- reaction Rh(acac)(cod)(g) + 67/4 O2(g) → Rh(s) + 13 CO2(g) + 19/2 H2O(g), acac: acetylacetonate, cod: 1,5-cyclooctadiene: ωB97M(2) with measured sublimation enthalpies (remark: the same calculation in ωB97M-V missed its lab check) ΔH_298K for the reaction -72.42 eV
- reaction W((CH3)3CN)2(N(CH3)2)2(g) + CH3CH2OH(g) → W(s) + 2 CH3NCH2(g) + CH3CHO(g) + 2 CH3CN(g) + 4 CH4(g): ωB97M(2) with measured sublimation enthalpies (remark: the same calculation in ωB97M-V missed its lab check) ΔH_298K for the reaction 3.24 eV